SrRu$_2$SiP (1 0 0) surface in I4mm, tetragonal, 4.1 Å thick layer by PBEsol → average DOS within approximately ±0.2 eV of the Fermi level 0.818 states/eV per atom